DFT results

Crystal; Space group; System; Method; Remark; Result; measured
rhombohedral Mn2PBr; R3m; -; GGA-PBE; not the ground state; "average DOS within approximately ±0.2 eV of the Fermi level 0.735 states/eV per atom; average band velocity magnitude at EF 1.857 10⁵ m/s; spin polarization around the Fermi energy -64.89 %; largest single-site spin moment (m_max) 4.216 μ_B"; -
tetragonal CoAl3; P4/mmm; -; WC; -; "average DOS within approximately ±0.2 eV of the Fermi level 0.452 states/eV per atom; average band velocity magnitude at EF 5.770 10⁵ m/s"; -
L12 Ni3Fe; Pm-3m; -; revPBE; -; "average DOS within approximately ±0.2 eV of the Fermi level 0.723 states/eV per atom; average band velocity magnitude at EF 3.054 10⁵ m/s; spin polarization around the Fermi energy -57.65 %; largest single-site spin moment (m_max) 2.884 μ_B"; ordered moment 3.1 μB (single crystal, for Fe, 300 K, atomically ordered, neutron scattering)
tetragonal Co3Pt2Ni3; P4mm; -; DFT-LDA; doubtful; "average DOS within approximately ±0.2 eV of the Fermi level 1.144 states/eV per atom; spin polarization around the Fermi energy -52.12 %"; -
ThCr2Si2-type BaFe2As2; -; biaxial ε∥ = +2.4%, (001) plane; r2SCAN meta-GGA; -; average DOS within approximately ±0.2 eV of the Fermi level 0.547 states/eV per atom; -
tetragonal ZrNiSi2; P4/mmm; -; GGA-PBE; -; "average DOS within approximately ±0.2 eV of the Fermi level 0.466 states/eV per atom; average band velocity magnitude at EF 4.794 10⁵ m/s"; -
Cu; -; at p = 1.5 GPa; WC; -; "average DOS within approximately ±0.2 eV of the Fermi level 0.297 states/eV per atom; average band velocity magnitude at EF 10.92 10⁵ m/s"; -
orthorhombic BAl3Sb4; Pmm2; -; r2SCAN meta-GGA; -; average DOS within approximately ±0.2 eV of the Fermi level 0.244 states/eV per atom; -
rock-salt ScS; -; -; DFT-LDA; -; "average DOS within approximately ±0.2 eV of the Fermi level 0.489 states/eV per atom; average band velocity magnitude at EF 7.680 10⁵ m/s"; -
rhombohedral CoFe; R-3m; -; GGA-PBEsol; doubtful; "average DOS within approximately ±0.2 eV of the Fermi level 1.267 states/eV per atom; spin polarization around the Fermi energy -33.43 %"; -
CuZr; Cmcm; -; MS2; -; average DOS within approximately ±0.2 eV of the Fermi level 0.899 states/eV per atom; -
monoclinic BaEuNi4P4; C2/m; biaxial ε∥ = +2.4%, (100) plane; GGA-PBEsol; doubtful; "average DOS within approximately ±0.2 eV of the Fermi level 0.853 states/eV per atom; spin polarization around the Fermi energy 21.07 %"; -
TaNbN2; P3m1; -; rSCAN; -; "average DOS within approximately ±0.2 eV of the Fermi level 0.242 states/eV per atom; average band velocity magnitude at EF 3.175 10⁵ m/s"; -
SnCuO2; P4mm; -; r2SCAN meta-GGA; doubtful; average DOS within approximately ±0.2 eV of the Fermi level 0.311 states/eV per atom; -
Pb2CoHgO4; P4/mmm; -; r2SCAN meta-GGA; -; "average DOS within approximately ±0.2 eV of the Fermi level 0.434 states/eV per atom; spin polarization around the Fermi energy -68.51 %; largest single-site spin moment (m_max) 1.487 μ_B"; -
trigonal Cu2AsBr; P3m1; -3% uniaxial deformation along [11-20]; GGA-PBE; -; "average DOS within approximately ±0.2 eV of the Fermi level 0.373 states/eV per atom; average band velocity magnitude at EF 4.831 10⁵ m/s; E(ε) − E(0) 1.142 meV/atom; uniaxial tensile stress (negative in compression) -0.608 GPa"; -
NbPtS2Se2; P2/m; -; r2SCAN+rVV10; -; average DOS within approximately ±0.2 eV of the Fermi level 0.629 states/eV per atom; -
C54 TiSi2; -; +3% uniaxial deformation along [001]; vdW-DF-C09; -; average DOS within approximately ±0.2 eV of the Fermi level 0.394 states/eV per atom; -
L12 ScIr3; -; -; revPBE; -; "average DOS within approximately ±0.2 eV of the Fermi level 1.071 states/eV per atom; average band velocity magnitude at EF 3.839 10⁵ m/s; polycrystalline shear modulus in the Voigt-Reuss-Hill approximation 110.9 GPa; E_VRH 287.4 GPa; elastic stiffness coefficient c11 319.7 GPa; elastic stiffness coefficient c12 192.4 GPa"; -
ZrSnSe4; P2/m; -1.5% biaxial strain in the (100) plane; GGA-PBE; doubtful: the k-mesh, or the interpolation on it, may be too coarse; average DOS within approximately ±0.2 eV of the Fermi level 0.239 states/eV per atom; -
TiNbAlC; P-3m1; +1.2% uniaxial strain along [1-100]; GGA-PBEsol; doubtful: the k-mesh, or the interpolation on it, may be too coarse; average DOS within approximately ±0.2 eV of the Fermi level 0.307 states/eV per atom; -
tetragonal NbO2; I41/amd; -; GGA-PBE; -; average DOS within approximately ±0.2 eV of the Fermi level 0.254 states/eV per atom; -
hexagonal Ru5Ni; P-6m2; -; GGA-PBEsol; -; average DOS within approximately ±0.2 eV of the Fermi level 0.954 states/eV per atom; -
SrAg2Ga; R-3m; -; GGA-PBEsol; -; "average DOS within approximately ±0.2 eV of the Fermi level 0.486 states/eV per atom; average band velocity magnitude at EF 7.122 10⁵ m/s"; -